1. Ag1 Li2 Sb1 in Cmcm, no. 63, (100) face, slab thickness = 8.1 Å: revPBE+D3(BJ) (remark: doubtful: it includes the strain energy of another functional's geometry) surface energy γ 0.83 J/m^2
2. 1T-TiS2 in P-3m1, neutral Ti vacancy, under +3% of biaxial strain in the (0001) plane, 27-atom cell: GFN1-xTB (tight binding) (remark: doubtful: it relaxed to a cell whose proportions differ from the given one's by over 8%) density of electronic states g(E) within roughly 0.4 eV on either side of the Fermi level 0.582 states/eV per atom
3. Al1 Ir1 in R$\bar{3}$m, no. 166: r2SCAN meta-GGA density of electronic states g(E) within roughly 0.4 eV on either side of the Fermi level 0.490 states/eV per atom
4. Hf1 Se2 Te2 Zr1 in Pm, no. 6, two-dimensional (2D) nanosheet, number of layers: 1: PBE+D3(BJ) ΔH$_f$ -0.97 eV atom⁻¹
5. Ge2 Pt3 in Cmcm, no. 63: DFT (PBE) unit-cell edge length a 3.547 Å, unit-cell parameter b 12.28 Å, lattice parameter c 7.648 Å, ρ$_{calc}$ 14.56 g/cm3, mean NN distance 2.590 Å, average bond length from Ge to its 7 closest atoms 2.620 Å
6. Mo1 N2 Ru1 in P6$_3$/mmc, no. 194: DFT (PBE) ΔH$_f$ 0.07 eV atom⁻¹
7. 4H-SiC, (10$\bar{1}$0) face, 5.3 Å slab, dangling bonds saturated with H: PBE0@PBE calculated minimum direct band gap 4.882 eV; vs experiment: bulk SiC (3C, F-43m): smallest direct gap = 6.0 eV (298 K)
8. FeSi-type RhSn, (001) face, slab thickness = 10.2 Å: optB88-vdW density of electronic states g(E) within roughly 0.2 eV on either side of the Fermi level 0.526 states/eV per atom
9. Al3 In2 Sb5 in Cm, no. 8, neutral antimony interstitial (Sb$_{\mathrm{i}}$), supercell of 30 atoms: DFT (PBE) maximum host-atom displacement 1.416 Å
10. In3 Ni2 in P$\bar{3}$m1, no. 164: PW91 density of electronic states g(E) within roughly 0.2 eV on either side of the Fermi level 0.357 states/eV per atom
11. rock-salt NaCl in Fm$\bar{3}$m, no. 225, (110) face, slab thickness = 12.1 Å: PET-MAD-S 1.6 (machine-learned potential) surface energy γ 0.39 J/m^2; vs experiment: NaCl (Fm-3m): surface energy = 0.3 J/m² (in air, splitting)
12. LaCuGa3 in I4mm, neutral La vacancy, 25-atom cell: r2SCAN meta-GGA average nearest-neighbor outward relaxation at the defect site -0.038 Å, maximum host-atom displacement 0.106 Å
13. Ge3 N8 Si2 Sn1 in Pm, no. 6: HSE06 hybrid DFT calculated energy band gap 3.66 eV
14. As1 Li1 Se2 in C2/m, no. 12, (110) face, slab thickness = 16.3 Å: r2SCAN meta-GGA VBM depth below vacuum 5.14 eV
15. Ge1 O4 Si1 in P2$_1$2$_1$2, no. 18: MS2 calculated minimum direct band gap 3.317 eV
16. TiNbC2 in R-3m, (11-20) surface, 7.7 Å film: r2SCAN meta-GGA density of electronic states g(E) within roughly 0.2 eV on either side of the Fermi level 0.328 states/eV per atom
17. ZnHgSTe in P3m1, neutral Hg vacancy, 36-atom cell, from the pure elements: DFT (PBE) defect formation enthalpy ΔH$_f$ 1.83 eV
18. tetragonal ZrO$_2$, (100) face, slab thickness = 3.6 Å: DFT-LDA VBM depth below vacuum 6.47 eV
19. In1 P1 in I$\bar{4}$m2, no. 119, tin substituting for indium (Sn$_{\mathrm{In}}$), 1-in-16 doping, with +2% equibiaxial strain parallel to (001): PBE+D3 calculated maximum gap around the Fermi energy 0.340 eV, calculated highest occupied to lowest unoccupied eigenvalue gap 0.000 eV; vs experiment: undoped In1 P1 (cubic (-43m), F-43m): band gap = 1.35 eV
20. Mo1 W3 in Cmmm, no. 65, (010) face, slab thickness = 6.7 Å: EAM (force field) surface energy γ 2.47 J/m^2
21. Se1 V1 in P6$_3$/mmc, no. 194, (10$\bar{1}$0) face, slab thickness = 6.3 Å: DFT (PBEsol) surface energy γ 0.67 J/m^2
22. GeSi2O6 in C2, Al substituting for Si, 1 in 8: SevenNet-0 (machine-learned potential) substitution energy 1.79 eV
23. Mg1 O1 in Fm$\bar{3}$m, no. 225, neutral hydrogen in an interstitial position (H$_{\mathrm{i}}$), supercell of 32 atoms: PBEsol+D3 net spin magnetisation per cell 1 μ_B, largest on-site spin moment 0.190 μ_B
24. rock-salt PbTe, bismuth substituting for tellurium (Bi$_{\mathrm{Te}}$), substituted fraction x = 1/16: RPBE (remark: doubtful) substitution energy 1.54 eV